First-principles data

At the HSEsol level, pyrochlore Pb$_{2}$Ta$_{2}$O$_{7}$ shows a calculated direct gap E$_{g}$,dir of 2.590 eV.
According to PBEsol, NbMnC in Pnc2 (+2.4% uniaxial strain along [001]) has a lattice constant a of 5.065 Å, a lattice parameter b of 4.593 Å, a c-axis lattice parameter of 6.061 Å, a crystallographic density D$_{x}$ of 7.531 g cm⁻³, an average nearest-neighbor distance ⟨d$_{NN}$⟩ of 2.046 Å and a minimum distance from C to its nearest neighbors of 2.033 Å.
According to PET-OMat-S (machine-learned potential), In$_{2}$NAs in R3m, #160 (-3% equibiaxial strain in (0001)) has a strain energy of 14.32 meV atom⁻¹ and a mean in-plane normal stress in the tension-positive convention of -3.540 GPa.
According to GFN1-xTB (tight binding), NbWS4 in P-6m2 has a volume of 16.8 A^3/atom.
At the PBE level, InAlBi$_{2}$ in P3m1, #156 shows an incompressibility of 34 GPa.
At the LDA level, CoPd$_{2}$Ni in P4/mmm, #123 (-1.5% equibiaxial strain in (110)) shows a total magnetic moment per atom of 0.82 μ_B/atom.
According to MEAM (force field), MnCoNi in P3m1, #156 (+3% equibiaxial strain in (0001)) has a volume of 11.8 A^3/atom.
According to rev-vdW-DF2, KLiTa$_{2}$O$_{6}$ in R3, #146 has an orientationally averaged effective hole mass (harmonic average) of 1.546 mₑ.
According to PBE, TiNbGe2Si2 in C2 has a density of states within about 0.2 eV of the Fermi energy of 0.295 states/eV per atom.
At the EAM (force field) level, TiTaCo$_{3}$Al$_{3}$ in P$\bar{4}$m2, #115 shows a volume of 14.6 A^3/atom.
At the PBEsol level, Ba$_{2}$TiSnO$_{6}$ in Amm2, #38 (ε = +2.4% along [001], all other strain components zero) shows a strain energy of 4.791 meV atom⁻¹ and a uniaxial tensile stress (negative in compression) of 4.899 GPa.
At the rigid-ion Morse (force field) level, BaSnGe3O9 in P-6c2 (+3.6% biaxial strain in the (10-10) plane) shows a strain energy of 22.98 meV atom⁻¹ and a mean in-plane normal stress in the tension-positive convention of 6.193 GPa.
Experimentally, ZrN (phase not stated) has a band gap of 0 eV (metallic, no gap). According to PBE, ZrN in F-43m has a calculated band-gap energy of 0.00 eV.
At the PBEsol level, TaNbN2 in Amm2 shows a volume of 10.7 A^3/atom.
According to MACE-MPA-0 (machine-learned potential), Mn$_{2}$Co$_{3}$Ni$_{3}$ in P$\bar{4}$m2, #115 has an E$_{form}$ of -0.04 eV/atom.
At the SevenNet-l3i5 (machine-learned potential) level, Lu$_{3}$In$_{2}$P$_{5}$ in C2/m, #12 shows an E$_{form}$ of -0.90 eV/atom.
According to revPBE, Co$_{2}$CuAl in P4/mmm, #123 has a density of states within about 0.2 eV of the Fermi energy of 1.276 states/eV per atom, a spin polarization ratio near the Fermi energy of -72.12 % and a maximum local spin moment of 0.685 μB.
Measurements on ZrTe (P63/mmc) find a = 3.953, c = 6.647 Å (NiAs type). At the PBEsol level, NiAs-type ZrTe shows a crystallographic density D$_{x}$ of 7.898 g cm⁻³, an average nearest-neighbor distance ⟨d$_{NN}$⟩ of 2.892 Å, a lattice constant a of 3.677 Å, a c-axis lattice parameter of 7.857 Å and a shortest interatomic distance involving Zr of 2.892 Å.
At the PBE level, CaMnBi2 in I-4m2 (+3% uniaxial strain along [100]) shows a total magnetic moment per atom of 0.00 μ_B/atom.
According to r2SCAN+D3(BJ), TiF2Cl2 in Cmmm (+0.5% biaxial strain in the (010) plane) has a lattice constant a of 3.905 Å, a lattice parameter b of 14.88 Å, a c-axis lattice parameter of 3.901 Å, a crystallographic density D$_{x}$ of 2.297 g cm⁻³, an average nearest-neighbor distance ⟨d$_{NN}$⟩ of 2.060 Å and a minimum distance from Ti to its nearest neighbors of 1.951 Å.
At the PBEsol level, Ge$_{3}$Si in C2/m, #12 (-2% equibiaxial strain in (001)) shows a softest optical mode frequency at q = 0 (negative if unstable) of 38.10 cm-1.
At the r2SCAN level, HgZnAl$_{6}$ in P4/mmm, #123 (+1.2% equibiaxial strain in (110)) shows a density of states within about 0.2 eV of the Fermi energy of 0.337 states/eV per atom and a mean in-plane normal stress in the tension-positive convention of 1.592 GPa.
According to PBE, Hf$_{2}$VSiO$_{8}$ in P$\bar{4}$m2, #115 (under 1.5 GPa pressure) has a total magnetic moment per atom of 0.08 μ_B/atom.
According to HSE06, La2GeI2 in R-3m has a calculated band-gap energy of 0.57 eV.
At the PBE level, TiYAl2O6 in I-42m (remark: doubtful: it includes the strain energy of another functional's geometry) shows an E$_{form}$ of -2.91 eV/atom.
At the PBEsol+D3(BJ) level, NaLiSiH$_{6}$ in F$\bar{4}$3m, #216 (ε = +1% along [111], all other strain components zero) (remark: without LO-TO splitting) shows a top zone-centre optical mode of 1967 cm-1.
According to PBE, SeMoO$_{6}$ in P4/mmm, #123 (under 2.5 GPa pressure) has a density of states within about 0.2 eV of the Fermi energy of 0.435 states/eV per atom.
According to PBE0@PBE, Sr$_{2}$MgTeO$_{6}$ in C2/m, #12 has a calculated band-gap energy of 5.14 eV.
According to PET-OMAD-S (machine-learned potential), purple gold (AuAl$_{2}$) (-0.5% [111] uniaxial strain) has a softest optical mode frequency at q = 0 (negative if unstable) of 221.7 cm-1.
At the PBEsol level, InAlN2 in P3m1 (+3% uniaxial strain along [0001]) shows a strain energy of 9.218 meV atom⁻¹ and a uniaxial tensile stress (negative in compression) of 7.996 GPa.
According to PBE, GeSiN$_{2}$O in P2$_{1}$, #4 (+0.75% equibiaxial strain in (100)) has a d$_{max}$ from Ge to its first coordination shell of 1.854 Å and an out-of-plane strain ε$_{⊥}$ for the (100) orientation of -0.371 %.
According to AM05, Mn$_{3}$CuF$_{8}$ in P2/m, #10 has a maximum local spin moment of 4.557 μB.